Within detailed balance with unit sticking on optB88-vdW//rev-vdW-DF2, CH3I(ads) on RhAl(110) with Al/Rh termination (remark: the same calculation in rev-vdW-DF2 missed its lab check on binding energies) is found to have a lg(k_des/s⁻¹) at T = 200 °C of 6.1, a lg(k_des/s⁻¹) at T = 300 °C of 7.6 and a lg(k_des/s⁻¹) at T = 400 °C of 8.7.
Within detailed balance with unit sticking on optB88-vdW//rev-vdW-DF2, SiF2(ads) on Mo3Si(110) with Si termination (remark: the same calculation in rev-vdW-DF2 missed its lab check on binding energies) is found to have a lg(k_des/s⁻¹) at T = 200 °C of -2.9, a lg(k_des/s⁻¹) at T = 300 °C of 0.5 and a lg(k_des/s⁻¹) at T = 400 °C of 2.8.
Within detailed balance with unit sticking on r²SCAN+rVV10//rev-vdW-DF2, cyclo[C(CH2CH3)CH2CH2CH2CH] adsorbate on the Ni-terminated δ-Ni2Si(100) facet (axes b < a < c) (remark: the same calculation in rev-vdW-DF2 missed its lab check on binding energies) is found to have a lg(k_des/s⁻¹) at T = 200 °C of -1.4, a lg(k_des/s⁻¹) at T = 300 °C of 2.1 and a lg(k_des/s⁻¹) at T = 400 °C of 4.4.
Within detailed balance with unit sticking on rev-vdW-DF2, AlH2(CH3) adsorbed on Al-terminated θ-CuAl2(001) (remark: this method missed its lab check on binding energies) is found to have a lg(k_des/s⁻¹) at T = 200 °C of -2.0, a lg(k_des/s⁻¹) at T = 300 °C of 1.4 and a lg(k_des/s⁻¹) at T = 400 °C of 3.7.
the Al(CH3)Cl2/W(110) adsorption system was studied in detailed balance with unit sticking on optB88-vdW//rev-vdW-DF2 (remark: the same calculation in rev-vdW-DF2 missed its lab check on binding energies; some starts fell apart, so it may be short-lived), where its lg(k_des/s⁻¹) at T = 200 °C equals -7.3, its lg(k_des/s⁻¹) at T = 300 °C equals -3.1 and its lg(k_des/s⁻¹) at T = 400 °C equals -0.2.
CH3 on tetragonal WSi2(112) with Si termination was studied in detailed balance with unit sticking on RPBE//rev-vdW-DF2 (remark: the same calculation in rev-vdW-DF2 missed its lab check on binding energies), where its lg(k_des/s⁻¹) at T = 200 °C equals -9.5, its lg(k_des/s⁻¹) at T = 300 °C equals -5.1 and its lg(k_des/s⁻¹) at T = 400 °C equals -2.0.
Within detailed balance with unit sticking on RPBE//rev-vdW-DF2, AlCpCl2 adsorbed on Al-terminated RuAl(100) (remark: the same calculation in rev-vdW-DF2 missed its lab check on binding energies) is found to have a lg(k_des/s⁻¹) at T = 200 °C of 5.2, a lg(k_des/s⁻¹) at T = 300 °C of 7.4 and a lg(k_des/s⁻¹) at T = 400 °C of 8.9.
adsorbed Al(CH3)ClI on the Al-terminated γ-TiAl(110) surface was studied in detailed balance with unit sticking on RPBE//rev-vdW-DF2 (remark: the same calculation in rev-vdW-DF2 missed its lab check on binding energies; some starts fell apart, so it may be short-lived), where its lg(k_des/s⁻¹) at T = 200 °C equals 7.9, its lg(k_des/s⁻¹) at T = 300 °C equals 9.5 and its lg(k_des/s⁻¹) at T = 400 °C equals 10.7.
Within detailed balance with unit sticking on rev-vdW-DF2, the SiH2Cl2/Rh(211) adsorption system (remark: this method missed its lab check on binding energies) is found to have a lg(k_des/s⁻¹) at T = 200 °C of 7.3, a lg(k_des/s⁻¹) at T = 300 °C of 8.8 and a lg(k_des/s⁻¹) at T = 400 °C of 9.8.
Within detailed balance with unit sticking on r²SCAN+rVV10//rev-vdW-DF2, CH3Cl(ads) on CoSi2(110) with Co/Si termination (remark: the same calculation in rev-vdW-DF2 missed its lab check on binding energies) is found to have a lg(k_des/s⁻¹) at T = 200 °C of 9.2, a lg(k_des/s⁻¹) at T = 300 °C of 10.1 and a lg(k_des/s⁻¹) at T = 400 °C of 10.8.
the MoOI3/Mo(321) adsorption system was studied in detailed balance with unit sticking on r²SCAN+rVV10//rev-vdW-DF2 (remark: the same calculation in rev-vdW-DF2 missed its lab check on binding energies; a pose with a barely broken bond is lower; some starts fell apart, so it may be short-lived), where its lg(k_des/s⁻¹) at T = 200 °C equals -66.3, its lg(k_des/s⁻¹) at T = 300 °C equals -51.4 and its lg(k_des/s⁻¹) at T = 400 °C equals -40.9.
the Al(acac)(CH3)2 adsorbate on the (111) facet of nickel (acac: acetylacetonate) was studied in detailed balance with unit sticking on optB88-vdW//rev-vdW-DF2 (remark: the same calculation in rev-vdW-DF2 missed its lab check on binding energies; some starts fell apart, so it may be short-lived), where its lg(k_des/s⁻¹) at T = 200 °C equals 5.6, its lg(k_des/s⁻¹) at T = 300 °C equals 8.2 and its lg(k_des/s⁻¹) at T = 400 °C equals 9.9.
CH3CCH(ads) on NiAl(110) with Al/Ni termination was studied in detailed balance with unit sticking on r²SCAN+rVV10//rev-vdW-DF2 (remark: the same calculation in rev-vdW-DF2 missed its lab check on binding energies), where its lg(k_des/s⁻¹) at T = 200 °C equals -6.5, its lg(k_des/s⁻¹) at T = 300 °C equals -2.4 and its lg(k_des/s⁻¹) at T = 400 °C equals 0.5.
adsorbed SiH2Cl2 on the Ru/Si-terminated (110) surface of CsCl-type RuSi was studied in detailed balance with unit sticking on r²SCAN+rVV10//rev-vdW-DF2 (remark: the same calculation in rev-vdW-DF2 missed its lab check on binding energies; some starts fell apart, so it may be short-lived), where its lg(k_des/s⁻¹) at T = 200 °C equals -3.2, its lg(k_des/s⁻¹) at T = 300 °C equals 0.2 and its lg(k_des/s⁻¹) at T = 400 °C equals 2.6.
F atom adsorbed on the Si-terminated (112) surface of tetragonal MoSi2 was studied in detailed balance with unit sticking on r²SCAN+rVV10//rev-vdW-DF2 (remark: the same calculation in rev-vdW-DF2 missed its lab check on binding energies), where its lg(k_des/s⁻¹) at T = 200 °C equals -44.0, its lg(k_des/s⁻¹) at T = 300 °C equals -33.8 and its lg(k_des/s⁻¹) at T = 400 °C equals -26.6.
cyclo[CH2CH2CH2CHCH] adsorbed on Si-terminated C49-TiSi2(021) (axes a < c < b) was studied in detailed balance with unit sticking on rev-vdW-DF2 (remark: this method missed its lab check on binding energies), where its lg(k_des/s⁻¹) at T = 200 °C equals 5.2, its lg(k_des/s⁻¹) at T = 300 °C equals 7.4 and its lg(k_des/s⁻¹) at T = 400 °C equals 8.9.